DFT results

polar o-ZrO₂ with 6.25% of the cations replaced by Mg and 3.12% of the O sites left vacant as compensation (clamped to the polar phase's (001) plane at 0% biaxial strain, in its own lowest orientation, one quasi-random Zr30Mg2O62 cell) was studied in DFT-PBEsol (remark: not checked against measurements; the polar phase is strongly distorted; the best-oriented polar phase is strongly distorted), where its energy relative to the polar orthorhombic Pca2_1 film equals -2.1 meV per formula unit. Within r²SCAN+rVV10, 4H-SiC(0001̄) with one H on each top C atom, after adsorbing 2.0 HCl per nm² (0.98 nm² cell) (remark: a rebuilt layer, which a real surface needn't reach; on the hexagonally stacked one of this polytype's two terraces) is found to have an average Bader charge, before surface modification, on surface Si atoms that receive 1 added Cl of 2.91 e, a mean net atomic charge (Bader) after modification, surface Si with 1 added Cl neighbours of 2.89 e, a mean Si–C back-bond length before modification, for back bonds that stay intact, surface Si bonded to 1 of the added Cl of 1.873 Å and an average length of the unbroken Si–C back bonds after surface modification, for surface Si atoms with 1 added Cl attached of 1.887 Å. Within HSE06 on r²SCAN geometries, a Ga atom (bonded to 5 O; 2.64 Å from the defect) at an O vacancy holding two H (charge +2; as one H on metal and a hydroxyl; the missing O was bonded to 2 In and 2 Ga; nearest metals Ga at 1.9 Å, Ga at 2.4 Å, In at 2.5 Å, In at 3.0 Å and In at 3.4 Å) in amorphous In-Ga-Zn oxide (In:Ga:Zn = 2:3:1) (remark: such values missed their lab check; a learned potential made the glass) is found to have a ⁷¹Ga QCC (C_Q) of 17.9 MHz. Within r²SCAN on HSE06 geometries, the Ta–La complex (TaHf–LaHf) in monoclinic HfO₂ (charge -1, spin 1/2, about C1 symmetry, nucleus: Hf with 7 O at 2.06 to 2.26 Å, 3.41 Å from the atom with the most spin) (remark: hardly checked against measurements for such a metal; the isotropic part lacks core polarization) is found to have a Hf-177 isotropic HFCC of 7.42 MHz and a ¹⁷⁷Hf dipolar HFC A_dip (A∥ = A_iso + 2A_dip) of 0.39 MHz. A C atom (in C6H18MoN3; bonded to 3 H and N; one of 6 alike) of the adsorbed product of the step O-H* + Mo(NMe2)4 → O-Mo(NMe2)3* + HNMe2 on α-cristobalite SiO₂(101) slab with single (Q3) silanols at a coverage of 4.9 nm⁻² (coverage 0.61 per nm²) was studied in r²SCAN ΔSCF on r²SCAN+rVV10 geometries (remark: not checked against measurements; the product may have lower forms), where its C 1s binding energy shift with respect to C bonded to 3 H and N in vapour-phase Mo(NMe2)4 equals 0.38 eV, its initial-state part of the C 1s shift (relative to C bonded to 3 H and N in gaseous Mo(NMe2)4) equals 0.84 eV and its final-state (screening) part of the C 1s shift (relative to C bonded to 3 H and N in gaseous Mo(NMe2)4) equals -0.46 eV. MgCp2 adsorbed on bare RuAl(110) (coverage 1.00 per nm², intact) was studied in rev-vdW-DF2 (remark: the same calculation in r2SCAN+rVV10 missed its lab check; partly dissociated, with a bond stretched by over 18%; at best metastable, as a reacted form is lower in r2SCAN+rVV10), where its adsorption energy (negative if bound) equals -2.12 eV. Within optB86b-vdW, an untwisted (0°) bilayer of MgCl₂ atop SnS₂ with the bottom-to-top stacking sequence AbC BcA (sites lettered from the bottom, anions in capitals, strained to a common lattice) (remark: not checked against measurements) is found to have a total energy relative to the AbC AbC-stacked bilayer of 1.67 meV per unit cell, an interlayer spacing d (between the facing atomic planes) of 3.109 Å, a potential step ΔV (upper minus lower vacuum) of 93.1 mV, an interlayer shear phonon frequency with the layers treated as rigid of 18.3 cm⁻¹ and a rigid-layer compressional mode frequency of 38.2 cm⁻¹. Within DFT-PBEsol, Ni₃Al [Pm3̄m, cubic] (L12 structure, in tension along [111], other stresses relaxed) is found to have a true stress at 1% elongation of 3.50 GPa, a true stress at 2.5% elongation of 8.29 GPa, a true stress at 5% elongation of 15.4 GPa, a true stress at 7.5% elongation of 21.2 GPa and a true stress at 10% elongation of 25.9 GPa. The reaction Si-H* + VOCl3 → Si-VOCl2* + HCl (ligand exchange on a hydrogen-ended surface) on silicon (100)-(2×1) surface, dimer dangling bonds each saturated by one H (1.18 nm² cell) was studied in transition-state theory on HSE06-D3(BJ)//r²SCAN+rVV10 with a ωB97M-V cluster correction (remark: not checked against measurements), where its common logarithm of the rate constant in s⁻¹ for the adsorbed reactant to cross the barrier at 300 °C equals 0.7 and its common logarithm of the rate constant in s⁻¹ for the adsorbed reactant to cross the barrier at 400 °C equals 2.5. Within r²SCAN+rVV10//rev-vdW-DF2, bond scission in Ta(CH₃OH)(CH₃O)₄N* to give Ta(CH₃O)₄N* and CH₃OH* on the N-terminated ε-TaN(101̄1) slab (remark: this method puts whole depositions too far uphill) is found to have a ΔEr (each adsorbed species calculated separately) of -1.02 eV. Within TASK, a near-interfacial O vacancy in the am-Al₂O₃/ZnO(112̄0) heterostructure (1.7 Å into the amorphous Al2O3 from interface 1, at a site bonded to 3 Al) (remark: one site in one model; a nearby site is lower; a lower state of another sort isn't counted; a lower structure may be missing; the same calculation in HSE06 missed its lab check) is found to have an effective correlation energy U for defect charge q = +1 of -1.34 eV. Within r²SCAN+rVV10, the etch step (*Ge)(*Si)(*SiH)Ge(OH) + H2O(g) → (*Ge)(*SiH)Ge(OH)2 + *SiH (H2O breaking the Ge-Si back bond) on Si₀.₅Ge₀.₅(100)-(2×1):H (one H per dimer atom) (at the Ge that starts bonded to O at 1.81, Si at 2.40, Si at 2.48 and Ge at 2.45 Å, whose 2.40 Å bond breaks, 1.22 nm² cell) (remark: one random arrangement of the alloy) is found to have a length of the newly formed Ge–O bond in the product of 1.80 Å and a length of the newly formed Si–H bond in the product of 1.48 Å. Within PBEsol ΔSCF on r²SCAN+rVV10 geometries, a C atom (bonded to H and 2 C, and to 2 Mo of the surface) of intact adsorbed 2,2,6,6-tetramethyl-3,5-heptanedione (enol) on clean Mo(110) (coverage 0.65 per nm²) (remark: not checked against measurements) is found to have a core-level C 1s binding-energy shift (relative to C bonded to H and 2 C in gaseous Hthd, after adding the adsorbate-free surface's work function) of -0.66 eV. Within r²SCAN+rVV10 on rev-vdW-DF2 geometries, an ordered monolayer of the alkyne C20H38 (R-C≡CH → RCC* + ½ H2, R = octadecyl) on bare Co(0001) (3.81 molecules per nm², 1 per cell) (remark: this kind of calculation missed its lab check; such changes were mostly too negative) is found to have a ΔWF upon coating of -1.30 eV. Within r²SCAN+rVV10, an O atom (in CO; bonded to C) of the adsorbed product of the step W(CO)6 → W(CO)5* + CO* on clean Ir(111) (coverage 0.98 per nm²) (remark: the product may have lower forms) is found to have a d(O–C) of 1.15 Å and a Δz above the uppermost heavy atom of the adsorbate-free surface of 3.2 Å. hydrolytic cleavage of the hafnium–oxygen bond of the HfO₂ model compound Hf(OH)₃-OHf(OH)₃ by H2O in an aqueous medium (no further explicit waters, etchant at 1 mol/L, hydrolysis) was studied in ωB97M-V/C-PCM//B3LYP-D4 (remark: this method missed its lab check; the change with temperature is unreliable; the metal has fewer neighbors than in many solids, so may react far more easily than its film; the metal may hold too few waters; ωB97M-V's barriers on metals are below measured ones; forms with a further bridge, which can be much lower, were left out), where its log10 k (Eyring, per bond, k in s⁻¹, 80 °C, pure water) equals 1.2 and its log10 k (Eyring, per bond, k in s⁻¹, 160 °C, pure water) equals 3.3.